First-principles data

tetragonal Mg₄ZnIn₅ (space group P4/mmm, no. 123), (110) slab, 8.9 Å thin film; BEEF-vdW; work function: 4.1 eV
CaAuAl (space group P4/nmm), (100) surface, 6.4 Å film; MS-B86bl; work function: 3.2 eV
BaGa₃, thin (101̄1)-oriented layer, thickness ≈ 7 Å, Ge substituted for the outermost Ga; DFT (r2SCAN); work function: 3.4 eV
tetragonal Ti₄CoCu₃ (space group I4mm, no. 107), (100) slab, 6.4 Å thin film; DFT (r2SCAN); work function: 4.2 eV
BeCu (space group Pm-3m), (110) surface, 9.4 Å film; DFT (PBEsol); work function: 5.2 eV
TiVZn4 (space group P4/mmm), (110) surface, 5.8 Å film; DFT (PBEsol); work function: 4.3 eV
TiCoPtGa, thin (100)-oriented layer, thickness ≈ 10 Å, Al substituted for the outermost Ga; DFT (r2SCAN); work function: 4.4 eV
NiAuSnSb, (11-20) film, about 10 Å thick (on the ordered crystal's own axes), with In for the outermost Sn; SG4; work function: 4.4 eV
monoclinic Ba₃Pd₂Zn₄ (space group C2/m, no. 12), (110) slab, 8.3 Å thin film; DFT (PBEsol); work function: 2.9 eV
monoclinic Ba₂PtPd (space group P2₁/m, no. 11), (100) slab, 11.4 Å thin film; WC; work function: 1.7 eV
tetragonal GaAl₂AsSb₂ (space group I4̄m2, no. 119), (100) slab, 6.4 Å thin film; PBEsol+D3(BJ) (remark: doubtful); work function: 4.9 eV
orthorhombic Sr₂Pd (space group Pnma, no. 62), (001) slab, 19.3 Å thin film; DFT (PBEsol); work function: 2.5 eV
tetragonal Hf₂Sn (space group I4/mmm, no. 139), (001) slab, 4.8 Å thin film; rev-vdW-DF2; work function: 3.7 eV
monoclinic CrPtNi₃ (space group C2/m, no. 12), (010) slab, 7.2 Å thin film; DFT (r2SCAN); work function: 4.9 eV
tetragonal LiPdH (space group P4/mmm, no. 123), (110) slab, 15.6 Å thin film; r2SCAN-L; work function: 3.4 eV
tetragonal CoPt₄ (space group I4/m, no. 87), (110) slab, 4.3 Å thin film; DFT (PBEsol); work function: 5.6 eV